Computed values

1. InGaZnO4 in a low-density amorphous state at 5.24 g/cm³, O atom (bonded to 1 In and 2 Ga at 1.83 to 2.17 Å), defect-free, quenched sample 7: r2SCAN with semicore states (remark: such values missed their lab check; a learned potential made the glass; the sign means little, as η is near 1) ¹⁷O C_Q 4.90 MHz